* BaMgNa2O8P2 (space group P-3, trigonal): DFT-r2SCAN calculated smallest direct gap 6.33 eV
* h-tungsten(VI) oxide (space group P63/mcm, hexagonal): DFT-r2SCAN calculated smallest direct gap 1.53 eV, calculated energy gap including spin-orbit interaction 1.48 eV [lab value: WO3 (P21/c): smallest direct gap 3.5 eV (direct optical gap, photoelectrochemical), band gap 2.75 eV (crystalline)]
* Tm2ZnS4 (space group Pnma): DFT-r2SCAN (remark: 4f levels left out) calculated smallest direct gap 2.78 eV [lab value: band gap 3.6 eV (olivine type)]
* CoMgO12P4 (space group C2/c, monoclinic): r²SCAN+U calculated smallest direct gap 3.83 eV
* vanadium(III) bromide (space group P-1, triclinic): r²SCAN+U+rVV10 calculated smallest direct gap 0.99 eV
* AlBaGaSe4 (space group P4/nbm, tetragonal): r²SCAN+rVV10 calculated smallest direct gap 2.66 eV
* lithium vanadium pyrophosphate (space group P21, monoclinic): r²SCAN+U calculated smallest direct gap 1.77 eV
* PbFCl-type calcium hydride chloride (space group P4/nmm, tetragonal): DFT-r2SCAN calculated smallest direct gap 4.25 eV